First-principles data

rock-salt TbSe by PBEsol, quasi-harmonic to first order → PBEsol mean coefficient of linear thermal expansion (CLTE) between 300 and 1000 K 12.8 ×10⁻⁶ K⁻¹, direction-averaged linear CTE at 300 K from PBEsol 12.3 ×10⁻⁶ K⁻¹, GGA-PBEsol mean Grüneisen coefficient at 300 K 1.88, isochoric thermal pressure coefficient at 300 K calculated with the PBEsol functional 3.27 MPa/K
ScRhGe [P-62m] by r2SCAN meta-GGA → density ρ 7.44 g/cc, ΔE vs. competing phases -64 meV per atom, atomization energy per atom 5.50 eV per atom, DOS at EF 0.34 per eV per atom
LaRuSi2 [Cmcm] by r2SCAN meta-GGA → formation energy -0.8 eV per atom
LiCaBi [Pnma] by HSE06 hybrid DFT → calculated minimum direct band gap 1.09 eV, density ρ 5.45 g/cc, ΔE vs. competing phases -90 meV per atom